Simulation summary

[r2SCAN+rVV10] EtOH adsorbed on bare monoclinic ZrO2(-111), intact molecule, surface coverage 0.75 nm^-2: shortest interfacial O-Zr bond, adsorbate O to substrate Zr = 2.25 Å, minimum H···O distance of the O–H···O hydrogen bonds donated by the adsorbate = 1.51 Å, largest O-H bond length change, adsorbed minus free molecule = 0.077 Å